First-principles data

| Crystal | Case | Method | Remark | Result |
|---|---|---|---|---|
| Ni(CH2CHCH)* ⟶ Ni* + CH2CHCH* dissociation on the mixed Al/Ni-terminated (110) facet of NiAl | - | rev-vdW-DF2 | - | TS Ni···C distance (bond cleavage) 2.42 Å; magnitude of the imaginary vibrational wavenumber at the saddle point, slab kept rigid 39 cm-1; net QTAIM charge on the adsorbate in the transition state -1.62 e; ZPVE correction to the forward barrier height -0.03 eV |
| reaction Ni(Cp)* → Ni* + (Cp)* on Ni-terminated δ-Ni2Si(100) (axes b < a < c) | - | rev-vdW-DF2 | the saddle has no imaginary mode on a rigid slab | TS Ni···C distance (bond cleavage) 2.86 Å; net QTAIM charge on the adsorbate in the transition state -0.36 e; ZPVE correction to the forward barrier height 0.00 eV |
| reaction Ni(CH2CHCH)(Cp)* → Ni(Cp)* + CH2CHCH* on Ni/Si-terminated NiSi(111) | - | rev-vdW-DF2 | - | TS Ni···C distance (bond cleavage) 3.07 Å; magnitude of the imaginary vibrational wavenumber at the saddle point, slab kept rigid 35 cm-1; net QTAIM charge on the adsorbate in the transition state -2.15 e; ZPVE correction to the forward barrier height -0.01 eV |
| reaction NiCp(NO)* + H* → Ni(NO)* + CpH* on Si-terminated NiSi2(111) | - | rev-vdW-DF2 | a much lower path may exist | TS Ni···C distance (bond cleavage) 2.31 Å; forming C-H bond distance at the TS 1.60 Å; magnitude of the imaginary vibrational wavenumber at the saddle point, slab kept rigid 404 cm-1; net QTAIM charge on the adsorbate in the transition state -1.04 e; ZPVE correction to the forward barrier height -0.12 eV |
| the reaction Ni(dmap)* + H* → Ni* + Hdmap* on Ni(111) | Hdmap: 1-dimethylamino-2-propanol, dmap: 1-dimethylamino-2-propoxide | rev-vdW-DF2 | - | TS Ni···C distance (bond cleavage) 3.30 Å; forming O-H bond distance at the TS 1.43 Å; magnitude of the imaginary vibrational wavenumber at the saddle point, slab kept rigid 854 cm-1; net QTAIM charge on the adsorbate in the transition state -0.31 e; ZPVE correction to the forward barrier height -0.10 eV |